tetragonal Ag3AuTi4Zn8 (I4/mmm, no. 139) / DFT (PBEsol) (remark: doubtful: the cell and its end members may not have kept one structure) / excess enthalpy over a mechanical mixture of P4/mmm TiAuZn2 and P4/mmm TiAgZn2 7.406 meV/atom